Computed values

When TlFeO2 (space group Ima2) is calculated with r2SCAN linear response, mean field, the molecular-field Néel point from a linear-response calculation is 1475 K.